First-principles data

AgZnNi2F8 (C2/m, No. 12) | r2SCAN+U and HSE06 | electronic permittivity 2.71 | ionic permittivity 3.41 | refractive index 1.65 | birefringence 0.139 | reflectance below the gap 0.060 | electronic polarisability 12.6 Å³ per formula unit
SrHCl (strontium hydride chloride) (P4/nmm, No. 129) | r2SCAN | electronic permittivity 3.33 | ionic permittivity 5.23 | refractive index 1.82 | birefringence 0.003 | reflectance below the gap 0.085 | electronic polarisability 6.13 Å³ per formula unit
pseudowollastonite-type strontium metagermanate | r2SCAN | electronic permittivity 2.88 | ionic permittivity 5.10 | refractive index 1.70 | birefringence 0.071 | reflectance below the gap 0.067 | electronic polarisability 7.35 Å³ per formula unit
HfSnF6 (Fm-3m, No. 225) | r2SCAN (remark: has imaginary modes) | electronic permittivity 2.26 | ionic permittivity 10.9 | refractive index 1.50 | birefringence 0.000 | reflectance below the gap 0.041 | electronic polarisability 12.1 Å³ per formula unit
CsTmS2 (P63/mmc, No. 194) | r2SCAN and r2SCAN+rVV10 | electronic permittivity 4.68 | ionic permittivity 6.41 | refractive index 2.16 | birefringence 0.106 | reflectance below the gap 0.135 | electronic polarisability 14.5 Å³ per formula unit
chalcopyrite zinc silicon diphosphide | HSE06 | electronic permittivity 8.87 | refractive index 2.98 | birefringence 0.013 | reflectance below the gap 0.247 | electronic polarisability 13.1 Å³ per formula unit; vs expt.: electronic permittivity 9.6 (in the basal plane), refractive index 3.06 (at 900 nm, in the basal plane, 300 K), size of the birefringence 0.007 (at 2066 nm, 300 K)
monoclinic disilver carbonate | r2SCAN | electronic permittivity 4.23 | ionic permittivity 8.25 | refractive index 2.06 | birefringence 0.181 | reflectance below the gap 0.120 | electronic polarisability 9.29 Å³ per formula unit
AlAsO3 (aluminium arsenite) (R-3, No. 148) | r2SCAN and r2SCAN+rVV10 | electronic permittivity 3.32 | ionic permittivity 3.68 | refractive index 1.82 | birefringence 0.113 | reflectance below the gap 0.085 | electronic polarisability 6.43 Å³ per formula unit
Cs2GeP4O13 (P-1, No. 2) | r2SCAN | electronic permittivity 2.49 | ionic permittivity 3.62 | refractive index 1.58 | birefringence 0.026 | reflectance below the gap 0.050 | electronic polarisability 24.5 Å³ per formula unit
WO3 (P21/c) | HSE06 | electronic permittivity 4.80 | refractive index 2.19 | birefringence 0.226 | reflectance below the gap 0.139 | electronic polarisability 7.31 Å³ per formula unit; vs expt.: WO3 (phase not stated): electronic permittivity 5 (298 K, evaporated film), refractive index 2.2 (film, at 500 nm, effective index, CVD at 400 C on Si(111), as-deposited, ellipsometry)
alpha-strontium metasilicate | HSE06 | electronic permittivity 2.56 | refractive index 1.60 | birefringence 0.036 | reflectance below the gap 0.053 | electronic polarisability 6.09 Å³ per formula unit; vs expt.: refractive index 1.599 (at 589 nm, middle principal value)
NbV3O8 (Cm, No. 8) | HSE06 | electronic permittivity 5.03 | refractive index 2.24 | birefringence 0.154 | reflectance below the gap 0.147 | electronic polarisability 20.0 Å³ per formula unit